HSE06 gives tetragonal CsCuZnTe₂ in I4̄m2 a calculated minimum direct energy gap of 1.71 eV, a ρ_calc of 5.61 g/cm³ and a decomposition energy (negative if stable) of 3 meV per atom.
r2SCAN+U predicts that rhombohedral NbV₃O₆ in R3 has a ρ_calc of 5.29 g/cm³.
r2SCAN gives the (112̄1) hexagonal ZrNb₃O₆ surface in P6₃22 an E_surf of 1.6 J m⁻².
r2SCAN predicts that tetragonal ZrTiRu₂Te₂ in P4̄m2 has a formation energy from the elements of -0.7 eV/atom.
r2SCAN+U gives orthorhombic Rh₃IrW₂O₁₂ in Cmm2 a cell volume per atom of 11 Å3/atom.
r2SCAN gives tetragonal DyCuZnSi₂ in I4̄m2 a phonon-limited resistivity at 300 K along the most conductive direction (r2SCAN) of 25.72 μΩ·cm, a r2SCAN electrical resistivity anisotropy ratio (max/min) of 1.06, an electrical resistivity due to phonon scattering at 77 K, calculated with Ziman's formula and the r2SCAN functional of 4.36 μΩ·cm, a phonon-limited (1/ρ)(dρ/dT) at T = 300 K from r2SCAN of 0.372 % per K, a τ_Drude (300 K, r2SCAN) of 12.9 fs and a r2SCAN plasma frequency of 3.77 eV.
HSE06, on the structure from r2SCAN+U gives manganese(II) metasilicate clinopyroxene an ε∞ of 3.02.
r2SCAN+rVV10 gives delafossite AgScO2 in R-3m a ρ_calc of 5.63 g/cm³, a decomposition energy (negative if stable) of -24 meV per atom and a crystal binding energy relative to isolated atoms of 5.80 eV/atom.
HSEsol predicts that cubic Ag₃Sn₃Ge₂As₆ in I4̄3m has a formation energy from the elements of 0.0 eV/atom.
phonons alone in PBEsol, with the spins held in order, at 300 K gives cubic FeCo₆Cu in Fm3̄m an electron-phonon resistivity ρe-ph at T = 300 K of 3.89 μΩ·cm and a mean free path of conduction electrons at 300 K limited by lattice vibrations alone of 40.2 nm.
phonons alone in r2SCAN, at 300 K predicts that fluorite-type PtGa2 in Fm-3m has an electron mean free path λ at 300 K (r2SCAN) of 8.0 nm.
r2SCAN+U gives cubic ZnMo₂O₄ in Fd3̄m a formation energy from the elements of -1.9 eV/atom.
r2SCAN predicts that orthorhombic Sc₃BN in Cmcm has a cell volume per atom of 15 Å3/atom.
PBEsol, with HSE06's band energies predicts that tetragonal AlBP₂ in I4̄2d (carriers: electrons) has a share of electron resistivity from LA and TA phonon scattering (nearest 5%) of 25 %, an electron density-of-states effective mass (HSE06) of 0.36 m_e and a valley factor for conduction electrons of 1.1.
r2SCAN predicts that the (100) δ-tantalum mononitride surface in Fm3̄m has an E_surf of 1.2 J m⁻².
r2SCAN+rVV10 gives the (101) surface of Pt4Ge3Sb2Te3 in P1 an E_surf of 1.1 J m⁻².
r2SCAN predicts that trigonal La₃Al₂I₄ in P3̄m1 has a net magnetic moment μ of 0.1 μ_B/atom.
r2SCAN predicts that cubic Sr₂TiWO₆ in Fm3̄m has a photon-energy span of the optically clear window above the lowest-lying plasmon mode of 1.07 eV, a width of the photon-energy interval showing hyperbolic behaviour of 0.00 eV, a C* of 80, a L* of 55, an a* value of 56 and a b* component in CIE L*a*b* color space of 58.
r2SCAN gives rhombohedral Zn₂Ga₄O₇F in R3m a rigidity modulus of 63 GPa and a Young's modulus of 168 GPa.
G0W0 with the Bethe-Salpeter equation (from r2SCAN) gives trigonal HgTc₂O₈ in P3̄ a lowest zero-momentum exciton energy EX (G0W0/BSE) of 3.19 eV and a binding energy of the lowest-lying singlet exciton with one-shot GW energies of 1.31 eV.
r2SCAN gives orthorhombic HfWB₄ in Pbam (non-spin-polarized) a cell volume per atom of 10 Å3/atom.
PBEsol gives orthorhombic LaTe₂S in Cmcm a ρ_calc of 6.35 g/cm³ and a density of states at the Fermi level of 0.16 per eV per atom.
r2SCAN gives the (112̄0) hexagonal tantalum monoarsenide surface in P6̄m2 a WF of 4.3 eV.
r2SCAN+rVV10 gives hexagonal Ba₃P in P6₃/mcm a ρ_calc of 3.32 g/cm³, a decomposition energy (negative if stable) of 95 meV per atom, a crystal binding energy relative to isolated atoms of 3.26 eV/atom and a density of states at the Fermi level of 0.81 per eV per atom.